DFT results

MACE-MPA-0 (machine-learned potential) predicts that Ba2Fe2Rh2SbAs3 in C2 has a formation energy of -0.60 eV/atom.

PET-OMat-S (machine-learned potential) gives Cd₃HgZn₂S₆ in P3m1 a formation energy of -0.59 eV/atom.

PET-OMat-S (machine-learned potential) gives Na₂LiI₃Br₆ in C2/m a formation energy of -0.96 eV/atom.

RPA@r2SCAN predicts that LiHS in Ama2 has a formation energy of -0.94 eV/atom. When LiHS (phase not stated) is measured, the formation enthalpy is -60.1 kcal/mol (298 K).

HSE06 gives ZrNi4Ga in F-43m a formation energy of -0.37 eV/atom.

HSE06 predicts that post-aragonite strontium carbonate has a formation energy of -2.28 eV/atom. Measurements on SrCO3 (strontianite, Pnma) find a formation enthalpy of -1218.7 kJ/mol (298.15 K).

PBEsol predicts that NaAlGeO₄ in I4̄ has a formation energy of -2.25 eV/atom.

WC predicts that BaCuSn in P4/nmm (remark: doubtful: it includes the strain energy of another functional's geometry) has a formation energy of -0.42 eV/atom.

TM predicts that Ca₂Pd in I4/mmm has a formation energy of -0.36 eV/atom.

r2SCAN+D3(BJ) gives ordered Mg₀.₈Zn₀.₂Se in I4/m a formation energy of -1.29 eV/atom.

rev-vdW-DF2 gives MgZnHg2SeTe3 in Pmm2 a formation energy of -0.37 eV/atom.

r²SCAN gives FeCo₅ in P6̄2m a formation energy of 0.03 eV/atom.